First-principles data

mercuric iodide (space group Pa-3)
functional: vdW-DF3-opt2
net magnetic moment μ: 0.00 μ_B/atom

Ga3Zn3Nb (space group R-3m)
functional: r²SCAN
net magnetic moment μ: 0.00 μ_B/atom

HgTi (space group P4/nmm)
functional: r²SCAN
net magnetic moment μ: 0.00 μ_B/atom

YLiS2 (space group R-3m)
functional: r²SCAN
net magnetic moment μ: 0.00 μ_B/atom

AuPt (space group P63mc)
functional: r²SCAN
net magnetic moment μ: 0.00 μ_B/atom

VTiCN (space group P4/mmm)
functional: r²SCAN
net magnetic moment μ: 0.00 μ_B/atom

strontium cobalt tungstate (space group P21/c)
functional: r²SCAN+U
net magnetic moment μ: 0.00 μ_B/atom

RhLuH3 (space group P4/nmm)
functional: r²SCAN
net magnetic moment μ: 0.00 μ_B/atom

Fe3MnO5 (space group Cmcm)
functional: r²SCAN+U
net magnetic moment μ: 0.11 μ_B/atom

CaGe2F6 (space group Fdd2)
functional: GGA-PBE
net magnetic moment μ: 0.00 μ_B/atom

Sr3YV2O8 (space group P4mm)
functional: r²SCAN
remark: the magnetic order is undecided
net magnetic moment μ: 0.01 μ_B/atom

NbRb3S4 (space group I-43m)
functional: r²SCAN+rVV10
net magnetic moment μ: 0.00 μ_B/atom

Pb3Na2 (space group P4132)
functional: r²SCAN
net magnetic moment μ: 0.00 μ_B/atom

Mn4NaAsS3 (space group P4mm)
functional: r²SCAN
net magnetic moment μ: 0.00 μ_B/atom

MgCdS2 (space group Cmmm)
functional: r²SCAN+rVV10
net magnetic moment μ: 0.00 μ_B/atom

Bi4Ni2Mg (space group Cmcm)
functional: r²SCAN+rVV10
net magnetic moment μ: 0.00 μ_B/atom

Ga8RuU2 (space group P4/mmm)
functional: r²SCAN
net magnetic moment μ: 0.00 μ_B/atom

OsFeBa2O6 (space group R-3m)
functional: r²SCAN
net magnetic moment μ: 0.00 μ_B/atom

MnNbAs (space group Pnma)
functional: GGA-PBE
net magnetic moment μ: 0.00 μ_B/atom

Sn3Na2 (space group P21/m)
functional: r²SCAN
net magnetic moment μ: 0.00 μ_B/atom

Lu3O6B (space group P63/m)
functional: GGA-PBE
net magnetic moment μ: 0.00 μ_B/atom

FeFrF3 (space group C2221)
functional: r²SCAN+U
net magnetic moment μ: 0.00 μ_B/atom

OsLa3Ca6 (space group P21/m)
functional: r²SCAN
net magnetic moment μ: 0.05 μ_B/atom

bismuth oxide (space group P31c)
functional: HSE06+D3
net magnetic moment μ: 0.00 μ_B/atom

CoCa4O5 (space group R-3m)
functional: r²SCAN+rVV10
net magnetic moment μ: 0.00 μ_B/atom

MoReC (space group P63mc)
functional: GGA-PBE
net magnetic moment μ: 0.00 μ_B/atom

antifluorite rubidium oxide (space group Fm-3m)
functional: r²SCAN
net magnetic moment μ: 0.00 μ_B/atom

columbite titanium dioxide
functional: HSE06
net magnetic moment μ: 0.00 μ_B/atom

ScVAs (space group I4/mmm)
functional: r²SCAN
net magnetic moment μ: 0.00 μ_B/atom

Ti4Si2O11 (space group P-1)
functional: r²SCAN
net magnetic moment μ: 0.12 μ_B/atom

Al2CaSiO6 (space group P-1)
functional: r²SCAN
net magnetic moment μ: 0.00 μ_B/atom

cesium chromate (space group C2/m)
functional: GGA-PBE
net magnetic moment μ: 0.00 μ_B/atom